Simulation summary

According to r2SCAN+rVV10, a free-standing (0001) film of 7 cation layers cut from wurtzite (P63mc) ZnO (2×2 cell, with 2 × (OH⁻ added on the positive face and H⁺ added on the negative face), doped with 1 In for Zn and 1 N for O per 36 Å² cell, dopants in the middle layers) (remark: not checked against measurements) has a layer-resolved mean bond-vector change on doping, cation layer 7 from the positive polar surface of 0.01 Å.